First-principles data

Ca2Cu3Ga (P63/mmc) by PBEsol → formation energy per atom -0.23 eV per atom